Simulation summary

* TiZrBa2O6 in Amm2, no. 38: DD-r²SCANH with spin-orbit coupling DD-r2SCANH minimum direct gap minus fundamental gap 0.36 eV
* KHgI in P4/nmm: DD-r²SCANH with spin-orbit coupling DD-r2SCANH minimum direct gap minus fundamental gap 0.05 eV